- 2-QL In$_{2}$S$_{3}$ film (α-In$_{2}$Se$_{3}$ prototype) with AbBcA–BaCcB stacking and an octahedral–octahedral interface, stacking written from the bottom layer up, anion sites capitalized, field-effect doping with two symmetric gates, 300 K electronic temperature, no relaxation upon doping: r2SCAN+rVV10 (remark: not checked against measurements; rough if the carriers fill a light pocket) Fermi level minus the valence band maximum with 3×10¹³ holes per cm² 41 meV, Fermi level minus the valence band maximum with 1×10¹³ holes per cm² 71 meV, Fermi level minus the valence band maximum with 0.3×10¹³ holes per cm² 103 meV, Fermi level minus the conduction band minimum with 0.3×10¹³ electrons per cm² 27 meV, Fermi level minus the conduction band minimum with 1×10¹³ electrons per cm² 92 meV, Fermi level minus the conduction band minimum with 3×10¹³ electrons per cm² 248 meV
- amorphous Al2O3 with 7.2 OH per nm², HfCl4 adsorbed on a full inhibitor layer of (dimethylamino)trimethylsilane (bound by SiMe3(NMe2) + H* → SiC3H9* + C2H7N; 2.7 per nm²), less one molecule per cell,, 1.11 nm² cell: HSE06-D3(BJ)//r2SCAN+rVV10 (remark: not checked against measurements; one patch of a glass that a learned potential made; the slab has a lower form) molecular adsorption energy (negative if bound) -2.00 eV
- hydroxylated α-cristobalite SiO$_{2}$(101) (4.9 OH/nm², single silanols), etch step (*O)2Si(OH)2 + HCOOH(g) → (*O)Si(OCHO)(OH)2 + *OH (HCOOH breaking the Si-O back bond; once the site has reacted with 1 H2O), 1.63 nm² surface cell: RPBE//r2SCAN+rVV10 (remark: not checked against measurements) adsorption energy before reaction (negative if bound) -0.33 eV, reaction energy (from the separated reactants to the product) 0.68 eV, reaction energy (from the separated reactants to the product, at the best site found) 0.23 eV
- Si$_{3}$N$_{4}$, N knock-on, 182-atom β-Si$_{3}$N$_{4}$ supercell at 0 K, primary knock-on atom not on a threefold axis, with 3 Si nearest neighbours, launched along [-0.5 1 -0.5 -0.02], 62° from head-on with one of them, on a line missing the N atom 4.8 Å ahead by 0.0 Å: r2SCAN molecular dynamics farthest excursion of the struck atom (after a recoil of 29.7 eV) 3.00 Å